| Crystal | Symmetry | System | Functional | Remark | Result |
|---|---|---|---|---|---|
| MgAg<sub>2</sub>SiSe<sub>4</sub> | I-42m | - | rev-vdW-DF2 | doubtful: it includes the strain energy of another functional's geometry | formation energy per atom -0.46 eV per atom |
| Ba2CuTeO6 | I4/mmm | - | PBEsol+SOC | - | magnetic moment 0.08 Bohr magnetons per atom |
| Be<sub>2</sub>Zn<sub>3</sub>S<sub>3</sub>Se<sub>2</sub> | R3m | - | PET-OMat-S (machine-learned potential) | - | B<sub>0</sub> 70 GPa |
| CaMgSn | P4/nmm | - | DFT-PBEsol | - | density of states within about 0.2 eV of the Fermi energy 0.198 states/eV per atom; arithmetic mean of the Voigt and Reuss shear moduli 27.03 GPa; modulus of elasticity (Hill average) 66.90 GPa; elastic modulus C<sub>11</sub> 79.90 GPa; elastic modulus C<sub>12</sub> 21.49 GPa; elastic modulus C<sub>13</sub> 25.34 GPa |
| LaGa6AlN8 | P-42m | - | HISS+SOC | - | calculated E<sub>gap</sub> 2.89 eV |
| CdHgZn<sub>2</sub>O<sub>4</sub> | R3m | - | SevenNet-0 (machine-learned potential) | - | arithmetic mean of the Voigt and Reuss shear moduli 16.18 GPa; modulus of elasticity (Hill average) 46.08 GPa; elastic modulus C<sub>11</sub> 119.7 GPa; elastic modulus C<sub>12</sub> 85.40 GPa; elastic modulus C<sub>13</sub> 80.63 GPa; elastic modulus C<sub>33</sub> 187.6 GPa |
| ZrSc<sub>5</sub>C<sub>3</sub> | Cm | - | DFT-PBEsol | - | B<sub>0</sub> 92 GPa |
| V<sub>2</sub>Ru | P-3m1 | cell parameters taken from Ta<sub>2</sub>Ru | DFT-r2SCAN | - | calculated E<sub>gap</sub> 0.00 eV |
| Ga<sub>4</sub>Al<sub>3</sub>P<sub>4</sub>As<sub>3</sub> | R3m | - | r²SCAN+rVV10+SOC | - | calculated minimum direct band gap 1.534 eV |
| Zr<sub>3</sub>InB | Pm-3m | - | DFT-r2SCAN | doubtful: two programs disagree under PBEsol | λ<sub>ep</sub> 0.532 |
| ordered InSe<sub>2.5</sub>S<sub>0.5</sub> | P1 | - | HSE06+D3(BJ) | - | calculated minimum direct band gap 1.487 eV |
| Ca<sub>2</sub>MgPd<sub>2</sub> | Immm | - | DFT-PBEsol | - | V/N 22.0 Å³ per atom |